First-principles data

When K2(BF4)F2 (Cm) is calculated with r²SCAN, the electron effective mass for density of states calculations is 31 m_0, the CB effective density of states at 300 K is 4.4e+21 per cm³, the m_h is 36 m_0, the hole DOS effective mass is 19 m_0, the N_v at 300 K is 2e+21 per cm³ and the ΔE to next VB (same spin) is 0.01 eV.

We ran r²SCAN+rVV10 on Ba4Te3S (P2/c) and found that its average Bader charge of Ba is 1.42 e, its average Bader charge of Te is -1.40 e and its average Bader charge of S is -1.49 e.